Formula	Theory	Incompressibility [GPa]	experiment
B1 lead monotelluride	DFT (r2SCAN)	42	bulk modulus = 41 GPa (cubic, 293 K, polycrystal average from single-crystal data)